| compound | symmetry | system | functional | remark | result |
|---|---|---|---|---|---|
| GaAlNi$_{2}$Ca | I$\bar{4}$m2, no. 119 | - | HSE06 hybrid DFT | - | electronic DOS in a window of about ±0.2 eV centered on the Fermi energy 0.410 states/eV per atom |
| Rh7Ni2 | P-31m | - | r2SCAN meta-GGA | - | electronic DOS in a window of about ±0.2 eV centered on the Fermi energy 1.302 states/eV per atom; degree of spin polarisation around E$_{F}$ 5.41 %; G$_{Hill}$ 134.2 GPa; VRH-averaged elastic modulus E 341.4 GPa; C11 471.2 GPa; C12 164.9 GPa |
| InNi$_{2}$Pd | I$\bar{4}$m2, no. 119 | - | r2SCAN+rVV10 | - | electronic DOS in a window of about ±0.2 eV centered on the Fermi energy 1.229 states/eV per atom; Fermi velocity averaged over the Fermi surface 2.179 10⁵ m/s |
| Pd3In | Pm-3m | +2.4% biaxial strain in the (110) plane | GGA-PBEsol | - | electronic DOS in a window of about ±0.2 eV centered on the Fermi energy 0.828 states/eV per atom; Fermi velocity averaged over the Fermi surface 3.491 10⁵ m/s; strain energy E$_{s}$ 12.79 meV atom⁻¹; average in-plane stress (tensile positive) 5.629 GPa |
| Zr3O | R-3c | +1.5% uniaxial strain along [11-20] | HSE06 hybrid DFT | - | electronic DOS in a window of about ±0.2 eV centered on the Fermi energy 0.264 states/eV per atom; strain energy E$_{s}$ 2.078 meV atom⁻¹; uniaxial normal stress (compression negative) 2.534 GPa |
| PtPdMgGe$_{2}$ | I$\bar{4}$m2, no. 119 | - | HSE06 hybrid DFT | - | electronic DOS in a window of about ±0.2 eV centered on the Fermi energy 0.325 states/eV per atom |
| Ga$_{2}$PdPtSc$_{2}$ | P$\bar{6}$m2, no. 187 | on the lattice of Ti2PtPdGa2 | HSEsol | - | electronic DOS in a window of about ±0.2 eV centered on the Fermi energy 0.270 states/eV per atom |
| Co$_{3}$NiGe$_{3}$Si | R3, no. 146 | -1.6% biaxial strain in the (10-10) plane | r2SCAN meta-GGA | - | electronic DOS in a window of about ±0.2 eV centered on the Fermi energy 0.402 states/eV per atom; strain energy E$_{s}$ 6.485 meV atom⁻¹; average in-plane stress (tensile positive) -5.694 GPa |
| Sc$_{2}$La$_{4}$O | I4/mmm, no. 139 | - | GGA-PBEsol | - | electronic DOS in a window of about ±0.2 eV centered on the Fermi energy 1.317 states/eV per atom |
| BiAuNi$_{2}$ | F$\bar{4}$3m, no. 216 | - | GGA-PBEsol | - | electronic DOS in a window of about ±0.2 eV centered on the Fermi energy 0.832 states/eV per atom; Fermi velocity averaged over the Fermi surface 3.642 10⁵ m/s |
| Mn$_{6}$CN$_{2}$ | P$\bar{3}$1m, no. 162 | - | DFT-LDA | doubtful: it relaxed to a cell whose proportions differ from the given one's by over 8% | electronic DOS in a window of about ±0.2 eV centered on the Fermi energy 1.100 states/eV per atom; G$_{Hill}$ 163.1 GPa; VRH-averaged elastic modulus E 425.1 GPa; C11 546.4 GPa; C12 236.8 GPa; C13 272.7 GPa |
| SnInHf | Cmcm, no. 63 | - | GGA-PBEsol | - | electronic DOS in a window of about ±0.2 eV centered on the Fermi energy 0.481 states/eV per atom |
| ZnAg$_{2}$La$_{4}$Mg | R$\bar{3}$m, no. 166 | on the lattice of MgSc4Ag2Zn | GGA-PBEsol | - | electronic DOS in a window of about ±0.2 eV centered on the Fermi energy 0.817 states/eV per atom; C11 210.9 GPa; C12 143.0 GPa; C13 102.6 GPa; C33 237.2 GPa; C44 12.46 GPa |
| IrNb | P4/mmm, no. 123 | - | HSE06 hybrid DFT | - | electronic DOS in a window of about ±0.2 eV centered on the Fermi energy 0.584 states/eV per atom; Fermi velocity averaged over the Fermi surface 8.457 10⁵ m/s |
| Nb3MoN4 | P-6m2 | +1.5% biaxial strain in the (0001) plane, other dimensions held | DFT-LDA | - | electronic DOS in a window of about ±0.2 eV centered on the Fermi energy 0.296 states/eV per atom |
| NbS$_{2}$ | R$\bar{3}$m, no. 166 | +1.2% biaxial strain in the (0001) plane | DFT-LDA | - | electronic DOS in a window of about ±0.2 eV centered on the Fermi energy 0.614 states/eV per atom; Fermi velocity averaged over the Fermi surface 4.318 10⁵ m/s; strain energy E$_{s}$ 3.173 meV atom⁻¹; average in-plane stress (tensile positive) 2.190 GPa |
| ordered Ti$_{0.8}$Zr$_{0.2}$Fe | P4/mmm, no. 123 | - | HSE06 hybrid DFT | - | electronic DOS in a window of about ±0.2 eV centered on the Fermi energy 0.144 states/eV per atom |
| Sn$_{2}$NbS$_{3}$Te$_{2}$Se | Cm, no. 8 | - | DFT-LDA | doubtful | electronic DOS in a window of about ±0.2 eV centered on the Fermi energy 0.366 states/eV per atom |
| Cd$_{8}$NbTi | P4/m, no. 83 | - | r2SCAN meta-GGA | - | electronic DOS in a window of about ±0.2 eV centered on the Fermi energy 0.443 states/eV per atom; degree of spin polarisation around E$_{F}$ -9.07 %; largest on-site spin moment 1.848 Bohr magnetons |
| Al$_{4}$Cu$_{4}$NiCo | Cm, no. 8 | +1% uniaxial strain along [001], other dimensions held | r2SCAN meta-GGA | - | electronic DOS in a window of about ±0.2 eV centered on the Fermi energy 0.512 states/eV per atom; strain energy E$_{s}$ 0.744 meV atom⁻¹; uniaxial normal stress (compression negative) 1.986 GPa |
| CaSr$_{3}$O | Pm$\bar{3}$m, no. 221 | - | r2SCAN+SOC | - | electronic DOS in a window of about ±0.2 eV centered on the Fermi energy 0.507 states/eV per atom |
| Ga$_{2}$NiHf$_{6}$ | P$\bar{6}$2m, no. 189 | -1.5% uniaxial strain along [0001] | rSCAN | - | electronic DOS in a window of about ±0.2 eV centered on the Fermi energy 0.919 states/eV per atom |
| SnTe | I41md | - | WC | - | electronic DOS in a window of about ±0.2 eV centered on the Fermi energy 0.429 states/eV per atom; Fermi velocity averaged over the Fermi surface 3.716 10⁵ m/s |
| Hf$_{3}$Te$_{2}$ | I4/mmm, no. 139 | -1.2% biaxial strain in the (001) plane | HSE12 | - | electronic DOS in a window of about ±0.2 eV centered on the Fermi energy 0.258 states/eV per atom |